Simulation summary

Y2PN (#123)
functional: PET-OMat-S (machine-learned potential)
G_Hill: 72.30 GPa
Young's modulus (Voigt–Reuss–Hill average): 177.4 GPa
E_mix (ref. YN and YP, both Fm-3m): 325.5 meV per atom
polycrystalline Poisson's ratio ν (Hill average): 0.227
polycrystalline longitudinal elastic wave velocity vl: 6.499 km/s
speed of sound (shear waves, polycrystal): 3.862 km/s

Mn3Co3Ge2 (#38)
functional: PET-OMat-S (machine-learned potential)
G_Hill: 53.75 GPa
Young's modulus (Voigt–Reuss–Hill average): 141.1 GPa
polycrystalline Poisson's ratio ν (Hill average): 0.312